DFT results

* bare monoclinic ZrO2(-111), surface Zr atom (bonded to 6 O, and to C of the adsorbate; 0.9 Å below the adsorbate-free surface's top heavy atom) beside intact adsorbed GaEt3, coverage 0.75 per nm²: HSE06 ΔSCF on r2SCAN+rVV10 geometries (remark: its lab check passed, but had no case like this; its calibration, in a metal, may not carry over; less sure for a transition metal in a compound) E_B(Zr 3d5/2) (adsorbate-free surface E_vac = 0, calibrated to one experimental line) 186.82 eV